[DFT (r2SCAN)] added Ti atom in a-SiCN:H (H content 39 at.%), net charge +1, mean of the cells (remark: the glass is a bond-switching model; an electronic state is unsure; a saddle is unconfirmed): Bader charge of Ti (at the transition state of migration) = 1.38 e, net spin moment (at the transition state of migration) = 1.5 μB, distance from Ti to its nearest atom (at the transition state of migration) = 1.83 Å, strain energy of the glass (at the transition state of migration) = 3.58 eV